## Cl on O's site in amorphous InGaZnO4 of low density (4.75 g/cm³), at an O site originally bonded to Zn at 2.06 Å, In at 2.07 Å, In at 2.09 Å
HISS results
remark: a learned potential made the glass; not checked against measurements; one site in one model; the ion has left its site, so it's more like an interstitial near a neutral vacancy
transition level below conduction band (+1/-1): 0.26 eV

## clean Ru(0001), reaction Ru(dmbd)(CO)3 → C9H9O3Ru* + H* (by C-H scission; Ru(dmbd)(CO)3 = tricarbonyl(2,3-dimethylbutadiene)ruthenium) at a full inhibitor layer of acetic acid (bound by AcOH → C2H3O2* + ½ H2; 7.6 per nm²), less one molecule per cell,, 1.57 nm² cell
optB88-vdW//r2SCAN+rVV10 results
remark: not checked against measurements
transition-state energy (relative to the separated reactants): 1.57 eV
activation barrier (from the adsorbed state): 2.21 eV
shift of the transition-state energy by the inhibitor (inhibited less uninhibited surface, each at its best site): 4.44 eV

## V(NH2)2⁻ formation by electron attachment to gas-phase VO(NH2)2 with loss of a neutral oxygen atom
PBE0-D3(BJ)//ωB97X-D3(BJ) results
remark: not checked against measurements; a ground state's spin is unsure
thermochemical threshold energy at 0 K: 6.03 eV

## Si(OSiH3)F2–OSiH3 + H2O (aqueous Si–O cleavage, SiO2 cluster model), 3 further explicit waters, in pure water, associative path
PBE0-D3(BJ)/SMD//B3LYP-D4 results
remark: this method missed its lab check
Gibbs energy of the reactant complex relative to the separated reactants (25 °C): 27.3 kJ/mol
Gibbs energy of the first transition state relative to the separated reactants (Si-O forms, 25 °C): 44.6 kJ/mol
Gibbs energy of the first intermediate relative to the separated reactants (adduct, 25 °C): 28.8 kJ/mol
Gibbs energy of the second intermediate relative to the separated reactants (adduct, 25 °C): 35.7 kJ/mol
Gibbs energy of the third transition state relative to the separated reactants (H transfer, 25 °C): 39.7 kJ/mol
Gibbs energy of the third intermediate relative to the separated reactants (adduct, 25 °C): 41.2 kJ/mol

## gaseous Ir(Me-amd)(cod), name: (1,5-cyclooctadiene)(N,N'-dimethylacetamidinato)iridium
ωB97M-V//ωB97X-D3(BJ) results
remark: not checked against measurements; more diffuse functions might bind the anion more; the ion is at best metastable
anion vertical detachment energy: 0.14 eV

## cubic BAs (space group F-43m), Zr on B's site
r²SCAN results
Bader charge of the Zr atom (defect charge +1): 1.57 e

## NH2- and NH-covered beta-phase Si3N4(0001) (6.0 and 6.0 per nm², respectively), F atom (in C2F3O2, which has no bond to the surface; bonded to C; one of 3 alike) of reacted CF3COOH (split into C2F3O2 (with no bond to the surface) and H (on N)), coverage 0.67 per nm²
r2SCAN ΔSCF on r2SCAN+rVV10 geometries results
remark: its lab check passed, but had no case like this; other products may be lower
core-level F 1s binding energy (from the vacuum level of the adsorbate-free surface, calibrated to one measured line): 692.05 eV

## perovskite-type SrTiO3 in which magnesium replaces 1 of the titanium atoms and lanthanum replaces 2 of the strontium atoms in 8 formula units, lowest arrangement found, stress-free, space group P1, pseudocubic axes a ≤ b ≤ c, single domain at 0 K and fixed strain
r2SCAN+rVV10 with PBEsol's Born charges and ε∞ results
remark: this method missed its lab check; functionals disagree on how polar it is; seems to include a switch that may be irreversible; the cell is polar, so this may be a frozen ferroelectric's response; omits the quantum motion that keeps real SrTiO3 non-polar
permittivity between fields of ±1 MV/cm (along a): 159
polarization induced by 1 MV/cm (along a, in the stiffer sense): 10.06 μC/cm²
energy density stored at 1 MV/cm (along a, in the stiffer sense): 4.11 J/cm³
polarization induced by 1 MV/cm (along a, in the softer sense): 17.87 μC/cm²
energy density stored at 1 MV/cm (along a, in the softer sense): 5.72 J/cm³

## zinc blende GaN co-doped with 16.7% Mg and 16.7% Ti on the cation sites, stress-free, one quasi-random Ga32Mg8Ti8N48 cell
HSE06 on r2SCAN+rVV10 geometries results
remark: not checked against measurements
highest filled level relative to the wurtzite phase's (aligned at the anions): -0.31 eV
lowest empty level relative to the wurtzite phase's (aligned at the anions): 0.04 eV

## threefold-coordinated Ge atom bonded to two Ge and one O, close to the Al2O3/Ge(001) interface, 0.2 Å into the Ge from interface 2, the lower (001) face of Ge against Al2O3
HSE results
remark: one site in one model; this method failed its lab check on Si and SiC; includes rebonding
mass-weighted displacement ΔQ between the charge states (+1/-1): 13.2 amu^½ Å

## bilayer of H-WSTe (Te-W-S from the bottom) on MoSe2 sliding from AbA BcB to AbA CaC stacking, sites lettered from the bottom, anions in capitals, strained to a common lattice
optB86b-vdW results
remark: not checked against measurements; sensitive to the choice of valence shells
interlayer binding energy (in AbA CaC stacking): 25.66 meV/Å²
sliding barrier (out of AbA CaC stacking): 20.86 meV per unit cell
sliding barrier per area (out of AbA CaC stacking): 2.189 meV/Å²
sliding barrier (out of AbA BcB stacking): 11.48 meV per unit cell
peak interlayer shear stress (out of AbA CaC stacking): 542 MPa

## solution-phase reaction HF + [WOF5(OH)]²⁻ → H2O + [WOF6]²⁻ (solvent: water)
ωB97M-V/SMD//B3LYP-D4 with 12 explicit outer waters results
remark: not checked against measurements, and ωB97M-V/SMD's mean absolute error on binding constants is 1.8 log units
log10 of the equilibrium constant at 25 °C: 3.6
standard Gibbs energy of reaction at 25 °C: -20.3 kJ/mol